{"compound": "NpRh2Cu", "space_group": "P4/mmm, No. 123", "method": "r2SCAN", "volume [Å³/atom]": 15.9}
{"compound": "Ag3BiSe3", "space_group": "R3c, No. 161", "system": "neutral vacant Ag site, Ag-rich", "method": "r2SCAN+rVV10", "defect formation energy [eV]": 0.02}
{"compound": "manganese bismuth telluride", "space_group": "R-3m, No. 166", "method": "rev-vdW-DF2", "density [g/cm³]": 7.38, "energy above competing phases [meV/atom]": 38}
{"compound": "Sc3Mg3Pd2", "space_group": "P4/mmm, No. 123", "method": "r2SCAN", "energy of formation [eV/atom]": -0.47}
{"compound": "Eu5Ru2O12", "space_group": "C2/m, No. 12", "method": "r2SCAN", "net moment [μB/atom]": 0.00}
{"compound": "MgHg2Cd2Te5", "space_group": "I-4m2, No. 119", "system": "interstitial Cl atom", "method": "r2SCAN+rVV10", "volume that one added Cl atom takes up [Å³]": 15.6}
{"compound": "Ni3InGa2", "space_group": "P6/mmm, No. 191", "system": "(10-10) surface plane, NM calculation", "method": "r2SCAN", "surface energy [J/m2]": 1.52}
{"compound": "Zr2InC MAX phase", "method": "r2SCAN", "net moment [μB/atom]": 0.00}
{"compound": "Sc3TcGa2", "space_group": "Cmmm, No. 65", "method": "r2SCAN", "density [g/cm³]": 5.70, "energy above competing phases [meV/atom]": 1, "cohesive energy [eV/atom]": 4.59, "states at Fermi level [per eV per atom]": 0.51}
{"compound": "BaNi2Al3", "space_group": "Cmcm", "system": "(100) surface, no spin", "method": "r2SCAN", "surface energy [J/m2]": 1.02}
{"compound": "hardystonite (Ca2ZnSi2O7)", "system": "(001) surface plane", "method": "r2SCAN", "surface energy [J/m2]": 1.11}
{"compound": "Mg2CdZnSe4", "space_group": "I-42m, No. 121", "system": "(102) surface plane", "method": "r2SCAN+rVV10", "surface energy [J/m2]": 0.57}
{"compound": "LiSr2Cu2O2Se2", "space_group": "I4/mmm, No. 139", "method": "r2SCAN+rVV10", "density [g/cm³]": 5.52, "energy above competing phases [meV/atom]": 97, "cohesive energy [eV/atom]": 4.39, "states at Fermi level [per eV per atom]": 0.45}
{"compound": "Ti7Co3", "space_group": "P63mc", "method": "r2SCAN", "bulk modulus [GPa]": 136}
{"compound": "tantalum triselenide", "space_group": "P21/m, No. 11", "method": "r2SCAN+D4", "elongation of the equilibrium shape": 3.1, "flatness of the equilibrium shape": 1.67, "share of the equilibrium shape on its main form of face [%]": 40, "mean surface energy of the equilibrium shape [J/m²]": 0.27, "formation energy of a 5 nm particle [eV per atom]": -0.700, "sphericity of the equilibrium shape": 0.72}
{"compound": "LaPdCd2", "space_group": "Cmcm", "system": "(130) surface", "method": "r2SCAN", "work function [eV]": 3.58}